r²SCAN+rVV10 predicts that a freestanding (101)-oriented Hf<sub>0.5</sub>Zr<sub>0.5</sub>O<sub>2</sub> thin film 4 cation layers thick, cut from the ferroelectric orthorhombic Pca2_1 phase (polar axis c, Hf and Zr in alternate planes, bare) (remark: not checked against measurements; includes the effect of the field from its faces' net charge; it may have no barrier to the lower form; only metastable) has an energy above the lowest structure found for this film of 99 meV per cation. r²SCAN+rVV10 gives a free-standing (101) film of 5 cation layers cut from tetragonal (P42/nmc) HfO2 (indexed on a 3.6 × 3.6 × 5.2 Å cell, with 4 H2O taken up on each face per 45 Å² cell) (remark: not checked against measurements; it may have no barrier to the lower form; only metastable) an energy above the lowest structure found for this film of 35 meV per cation.